Crystal & Space group & System & Theory & Remark & e²Qq/h (⁵⁵Mn) [MHz] \\
\hline
monoclinic HfO2 & P21/c & Mn on Hf's site, charge -1, spin 2, about C1 symmetry, nucleus: Mn with 6 O at 1.88 to 2.26 Å, part of the defect and with the most spin & PBEsol on HSE06 geometries & not checked against measurements & -48.0 \\